Computed values

1. clean (001) surface of InAs in the β2(2×4) structure, reaction GaCl(g) → GaCl* (adsorption of a growth species), 2.96 nm² cell: rev-vdW-DF2//r2SCAN+rVV10 (remark: not checked against measurements) adsorption energy (negative values indicate binding) -1.12 eV